First-principles data

DFT (PBEsol) run on La2PtPdP2 [P-6m2], neutral Ar at an interstitial site, 24-atom host supercell finished: density of states within about 0.4 eV of the Fermi level = 0.346 states/eV per atom
PBEsol+U+SOC run on NpSeO5, Sc-on-Np substitution in a sheet, site fraction 1/4 finished: net spin moment of the cell = 0.000 μB, largest spin moment on one atom = 0.001 μB